Simulation summary

r²SCAN run on orthorhombic Hg2CuBS4(110) [Pmn2_1, orthorhombic] finished: E_surf = 0.17 J m⁻²
the study of a defect (r2SCAN, against HSE06's band edges) run on HgGa4Sb4Te [R3m], interstitial Fe finished: E_form (mid-gap Fermi level, growth conditions favoring the defect) = 1.59 eV, interstitial formation energy at mid-gap (elemental reference) = 1.59 eV